{"formula": "trigonal Li6Tl2P", "sg": "P-3m1, no. 164", "xc": "DFT (r2SCAN)", "volume per atom [Å³/atom]": 16.9}
{"formula": "orthorhombic Na3ReO2N2", "sg": "Fmm2, no. 42", "xc": "r2SCAN+rVV10", "D_calc [g cm⁻³]": 4.14, "energy relative to competing phases [meV atom⁻¹]": -12, "cohesion energy [eV per atom]": 4.52}
{"formula": "orthorhombic Hg(SCN)Cl", "sg": "Pnma, no. 62", "xc": "r2SCAN+rVV10", "net magnetic moment μ [μB/atom]": 0.00}
{"formula": "orthorhombic Rb2PtTe2", "sg": "Immm, no. 71", "xc": "r2SCAN+rVV10", "net magnetic moment μ [μB/atom]": 0.00}
{"formula": "rhombohedral SrBeO2", "sg": "R-3c, no. 167", "xc": "DFT (r2SCAN)", "me* [mₑ]": 0.46}
{"formula": "rhombohedral RbIO3", "sg": "R3m, no. 160", "case": "wavelength: 1064", "xc": "crystal optics for second-harmonic generation (r2SCAN's bands, shifted to HSE06's gap)", "birefringence (λ = 1064 nm)": 0.121, "shortest phase-matching SHG output wavelength [nm]": 320}
{"formula": "monoclinic Rb2Lu2HfO6", "sg": "Cm, no. 8", "xc": "r2SCAN, of the electrons alone, at long wavelengths", "birefringence": 0.188, "RI": 1.822}
{"formula": "rhombohedral Y3H2S2", "sg": "R-3m, no. 166", "xc": "DFT (r2SCAN)", "smallest unscreened plasma frequency for any polarisation direction [eV]": 3.82, "highest Drude plasma frequency along any direction [eV]": 5.45, "vF (rms) [10⁵ m/s]": 6.62, "product of bulk resistivity and electron mean free path [10⁻¹⁶ Ω m²]": 17.9, "ρλ along the best axis [10⁻¹⁶ Ω m²]": 12.1, "ρλ along the worst axis [10⁻¹⁶ Ω m²]": 23.6}